{"compound": "Mo3S2SeTe3", "space_group": "Cm, No. 8", "method": "rVV10", "remark": "doubtful", "electron effective mass m* [m0]": 0.63}
{"compound": "Ge3Sn3Si2", "space_group": "Cm, No. 8", "method": "r²SCAN", "electron effective mass m* [m0]": 0.12}
{"compound": "CsVCl6", "space_group": "F-43m, No. 216", "method": "HSE06", "electron effective mass m* [m0]": 3.25}
{"compound": "CaPS3", "space_group": "C2/m, No. 12", "method": "r2SCAN+D3(BJ)", "remark": "doubtful", "electron effective mass m* [m0]": 0.74}